Calculations on the (001) surface of MnP-type CrP in Pnma (11.9 Å film) with GGA-PBE (remark: doubtful) yield a magnetic moment of 0.27 μB/atom.